DFT results

When 2H-YCuO$_{2}$ (#194) is calculated with r2SCAN+rVV10, the modulus of rigidity (G) is 35 GPa and the E-modulus is 97 GPa.